First-principles data

Calculations on W2Se3S (Cm) (+1.5% biaxial strain in the (100) plane) with PBE+D3(BJ) yield a hole mass (harmonic mean over directions) of 0.707 m_e, an energy relative to the unstrained cell of 6.291 meV/atom and a mean in-plane stress, positive in tension of 3.482 GPa.